Computed values

EuGdAuTe3 (P21/m), 197Au Mössbauer spectrum by r2SCAN+rVV10 -> quadrupole splitting (Au) 1.03 mm/s, field gradient Vzz (Au) 9.24 ×10²¹ V/m², field gradient's asymmetry (Au) 0.56
junction between GaN and In0.375Al0.5Ga0.125N on ZnO(0001) by HSE06+SOC (remark: the electron barrier from the first layer into the second missed its lab check) -> theoretical second layer's gap 2.704 eV
ZrPdPtZn (I-4m2, #119) by r²SCAN -> field gradient Vzz (Pt) -15.2 ×10²¹ V/m², field gradient's asymmetry (Pt) 0.00
LaAu(CO3)2 (C2/c, #15) by r²SCAN -> field gradient Vzz (Au) -33.9 ×10²¹ V/m², field gradient's asymmetry (Au) 0.16